With r2SCAN+rVV10, we obtain for a surface Al atom (bonded to 3 N, and to N of the adsorbate; level with the adsorbate-free surface's top heavy atom; one of 2 alike) beside the adsorbed product of the step N2H4 → NHNH2* + H* (N2H4 dissociates at a bond to H) on clean AlN(10-10) surface (surface coverage 1.08 nm⁻²) (remark: the product may have lower forms) a shortest bond length Al-N of 1.80 Å, a longest bond length Al-N of 1.90 Å and a bond length Al-N (to the adsorbate) of 2.02 Å.
With r2SCAN+rVV10, we obtain for an Al atom (bonded to 3 N, and to O of the surface) of intact adsorbed Al(NEt2)3 on hydroxylated α-cristobalite SiO2(101) (single silanols, 4.9 OH/nm²) (surface coverage 0.61 nm⁻²) (remark: at best metastable, as a reacted form is lower) a shortest bond length Al-N of 1.82 Å, a longest bond length Al-N of 1.86 Å, a bond length Al-O (to the surface) of 1.97 Å and a height above the adsorbate-free surface's top heavy atom of 1.8 Å.